According to PBE+D3(BJ), H2Sb2HfO6 (P-3m1) has a computed smallest valence-to-conduction band gap at the same k-point of 3.071 eV.

At the GGA-PBEsol level, cubic thorium dioxide (biaxially strained by -2% in the (001) plane) shows an E_strain of 15.54 meV/atom and a mean biaxial stress (tension positive) of -8.594 GPa.

At the r²SCAN+SOC level, an atomically thin sheet of WMoSe3Te (remark: doubtful) shows an ionisation energy of 5.33 eV.

According to MACE-MPA-0 (machine-learned potential), Na2TaNbO6 (R3) has a G_Hill of 57.65 GPa, an aggregate Young's modulus Y (VRH) of 147.4 GPa, an elastic stiffness constant C11 of 208.4 GPa, an elastic stiffness constant C12 of 68.79 GPa, an elastic stiffness constant C13 of 64.18 GPa and an elastic stiffness constant C33 of 186.7 GPa.

According to GGA-PBEsol, Hg2SeTe (P3m1) (under uniaxial strain of +3% in the [11-20] direction) has an atomic volume of 31.9 Å³/atom.

According to DFT-LDA, In4GaAlSb6 (Cm) has a computed bandgap of 0.00 eV.

According to SevenNet-l3i5 (machine-learned potential), CsLaSb2O7 (P4/mmm) has a K0 of 72 GPa.

At the GGA-PBE level, AgMnO2 (P63/mmc) (remark: without LO-TO splitting) shows a highest-frequency Γ mode without LO–TO splitting of 527 cm-1.

According to DFT-LDA, TaTe2 (R-3m) has an average DOS within approximately ±0.2 eV of the Fermi level of 0.635 states/eV per atom and a ⟨vF⟩ of 5.015 10⁵ m/s.

At the GGA-PBEsol level, TiNbN2 (I41/amd) shows a mass per unit volume of 7.059 g/cm³, an average nearest-neighbor distance ⟨dNN⟩ of 2.116 Å, a cell parameter a of 4.299 Å, a cell parameter along the c axis of 8.592 Å and a shortest Nb–X distance (X any atom) of 2.150 Å.

According to BLYP, wurtzite cadmium telluride (P63mc) has a G_Hill of 12.44 GPa, an aggregate Young's modulus Y (VRH) of 33.01 GPa, an elastic stiffness constant C11 of 48.32 GPa, an elastic stiffness constant C12 of 25.24 GPa and an elastic stiffness constant C13 of 19.90 GPa. Experimentally, CdTe (F-43m) has a shear modulus of 14.2 GPa. Experimentally, CdTe (zincblende, F-43m) has a Young's modulus of 37 GPa.

According to r²SCAN, ZrTiN2O (Cc) (-2% biaxial strain in the (001) plane) has an average electron effective mass of 1.18 m0.